First-principles data

SiH3(NMe2) adsorbed on Pt(111), with a quarter layer of O in fcc hollows (2×2), coverage 0.94 per nm², reacted: split into SiC2H8N (on O and Pt) and OH (with O from the surface, unbound), 2 Si-H bonds opened and 1 N-H bond formed by rev-vdW-DF2 (remark: not checked against measurements; other products may be lower) -> energy change on reactive adsorption of the gas-phase molecule (negative if exothermic) -5.02 eV
RuO$_4$ on the Ge(100)-(2×1):Cl surface, one Cl on every dimer atom, coverage 0.78 per nm², reacted: 2 of its O on 1 Ge, 1 of its O on 2 Ge, inserted into a surface bond, and in the surface 2 Ge-Ge bonds opened by RPBE-D3//r²SCAN+rVV10 (remark: not checked against measurements; other products may be lower) -> energy change on reactive adsorption of the gas-phase molecule (negative if exothermic) -0.94 eV